{"compound": "indium pyrosilicate", "space_group": "#12", "system": "[100] axis strained uniaxially by -2.4%", "method": "PBE+D3", "theoretical lowest direct band-gap energy E_dir [eV]": 2.668}